Task: estimate the HSE06 hybrid DFT result for Zn2Sc (P-62m, hexagonal).
Answer: formation energy -0.36 eV/atom